{"compound": "clean (100) surface of silicon with p(2×2) ordering of buckled dimers", "system": "Pt atom (in C2H6Pt; bonded to 2 C, and to 2 Si of the surface) of reacted Pt(MeCp)Me3 (split into C8H13Pt (on Si) and CH3 (on Si)), 0.85 nm⁻² coverage", "method": "HSE06 ΔSCF on r2SCAN+rVV10 geometries", "remark": "not checked against measurements; other products may be lower; less sure for a transition metal in a compound", "core-level Pt 4f7/2 binding-energy shift (relative to Pt bonded to 8 C in gaseous Pt(MeCp)Me3) [eV]": -1.29}